Computed values

Task: estimate the r2SCAN result for a Ga atom (bonded to 5 O; 3.47 Å from the defect) at an O vacancy holding two H (charge +2; as one H on metal and a hydroxyl; the missing O was bonded to 2 In, 1 Ga and 1 Zn; nearest metals Ga at 1.9 Å, Zn at 2.1 Å, In at 2.3 Å, In at 2.5 Å and Zn at 3.3 Å) in amorphous InGaZnO4 (cooled at 3 K/ps) (remark: such values missed their lab check; a learned potential made the glass).
Answer: nuclear quadrupole coupling constant C_Q of ⁷¹Ga 12.9 MHz and electric field gradient asymmetry parameter 0.41

Q: What does LAK on r2SCAN geometries give for a Ga atom (bonded to 4 O; 3.22 Å from the defect) at an O vacancy holding one H (charge -1; as H on metal; the missing O was bonded to 1 In and 2 Ga; nearest metals Ga at 1.7 Å, In at 1.8 Å, Ga at 2.3 Å, Ga at 3.2 Å and Ga at 3.3 Å) in a-In–Ga–Zn–O with cation ratio In:Ga:Zn = 1:4:1 (remark: such values missed their lab check; a learned potential made the glass; metals trap two of the electrons, and in HSE06 such forms are almost never as stable as charge +1)?
A: The nuclear quadrupole coupling constant C_Q of ⁷¹Ga is -13.1 MHz.

Task: estimate the r2SCAN result for a Ga atom (bonded to 5 O; 2.70 Å from the defect) at interstitial H (charge -1; as a hydroxyl; nearest metals Ga at 2.5 Å, Ga at 2.5 Å, Ga at 2.6 Å, Ga at 2.7 Å and Ga at 2.7 Å) in am-Ga2O3 (remark: such values missed their lab check; a learned potential made the glass; metals trap two of the electrons, and in HSE06 such forms are almost never as stable as charge +1; includes a lasting rearrangement of the glass).
Answer: nuclear quadrupole coupling constant C_Q of ⁷¹Ga 9.8 MHz and electric field gradient asymmetry parameter 0.13

Task: estimate the HSE06 on r2SCAN geometries result for a Ga atom (bonded to 4 O; 3.19 Å from the defect) at interstitial H (charge -1; as a hydroxyl; nearest metals Ga at 2.5 Å, In at 2.6 Å, Ga at 2.6 Å, In at 2.8 Å and Ga at 2.9 Å) in amorphous oxide of In and Ga in the atomic ratio 1:2 (remark: such values missed their lab check; a learned potential made the glass; metals trap two of the electrons, and in HSE06 such forms are almost never as stable as charge +1; includes a lasting rearrangement of the glass).
Answer: nuclear quadrupole coupling constant C_Q of ⁷¹Ga -32.0 MHz